Calculated properties

r2SCAN+rVV10 with HSE06 band edges run on HfBa2Se2S2 (I4/mmm), Cr_Hf, in the growth that favours it most (remark: further charges may be stable) finished: formation energy with Fermi level at valence band top (charge +2) = 1.47 eV, formation energy with Fermi level at valence band top (charge +1) = 0.81 eV, formation energy with Fermi level at valence band top (charge 0) = 0.79 eV, formation energy with Fermi level at valence band top (charge -1) = 1.14 eV
r2SCAN with HSE06 band edges run on garnet-type In2Ca3Si3O12, F_O, in the growth that favours it most finished: formation energy with Fermi level at valence band top (charge +1) = -2.31 eV, formation energy with Fermi level at valence band top (charge -1) = 7.92 eV
r2SCAN+rVV10 with HSE06 band edges run on orthorhombic Sb2Se3 (Pnma), Te on Sb's site, site 4c at 0.25 0.25 0.44, in the growth that favours it most (remark: further charges may be stable; The perfect crystal gains by a distortion that a defect or a carrier set off in another calculation, so it is probably unstable at 0 K, and these numbers are for the undistorted form) finished: formation energy with Fermi level at valence band top (charge +1) = 0.74 eV, formation energy with Fermi level at valence band top (charge -1) = 1.90 eV
r2SCAN with HSE06 band edges run on CuY3O6 (P-1), Mg_Y, site 2i at 0.39 0.47 0.73, in equilibrium with the phases into which the crystal would decompose (remark: further charges may be stable) finished: formation energy with Fermi level at valence band top (charge +1) = 0.29 eV, formation energy with Fermi level at valence band top (charge 0) = 1.45 eV, formation energy with Fermi level at valence band top (charge -1) = 2.52 eV